- ordered OsSi0.5Ge0.5 (P2_1, No. 4): HSEsol median ħω of optical transitions 3.996 eV